First-principles data

an O vacancy near the interface of amorphous HfO2 on amorphous InGa3Zn2O8, 0.2 Å into the amorphous HfO2 from interface 1, at a site bonded to 2 Hf + 1 In / TASK (remark: one site in one model; shallow levels aren't counted; includes a wider rearrangement of the stack; a lower structure may be missing) / only stable charge state within the gap of amorphous InGa3Zn2O8 2 e